Computed values

1. OH-terminated m-HfO₂(-111) (terminal OH: 2.3 nm⁻², bridging OH: 2.3 nm⁻²), surface Hf atom (bonded to 6 O, and to 2 F of the adsorbate; 2.0 Å below the adsorbate-free surface's top heavy atom) beside the adsorbed product of the step O-MoF5* + H2O → O-MoF4(OH)* + HF (earlier: MoF6 binds at O-H and loses F as HF), adsorbate coverage of 0.76 per nm²: PBEsol ΔSCF on r²SCAN+rVV10 geometries (remark: its lab check passed, but had no case like this; its calibration, in a metal, may not carry over; the product may have lower forms; less sure for a transition metal in a compound) Hf 4f7/2 binding energy (referenced to the vacuum level of the adsorbate-free surface, calibrated to one measured line) 21.31 eV